{"compound": "trigonal K1 Rh1 S2", "space_group": "P-3m1", "method": "PBEsol", "remark": "without LO-TO splitting", "highest-frequency Γ mode without LO–TO splitting [cm⁻¹]": 325}
{"compound": "trigonal Al1 In1 P1 Sb1", "space_group": "P3m1", "method": "PET-OMat-S (machine-learned potential)", "lowest zone-center optical phonon frequency (negative if imaginary) [cm⁻¹]": 47.91, "mean phonon thermal conductivity κ_ph at a temperature of 300 K [W/mK]": 23.21, "κ_lat ⊥ c at room temperature [W/mK]": 24.01, "phonon thermal conductivity along the c-axis at room temperature [W/mK]": 21.61, "lattice thermal conductivity (κ_xx + κ_yy + κ_zz)/3 at room temperature with one isotope per element [W/mK]": 23.37}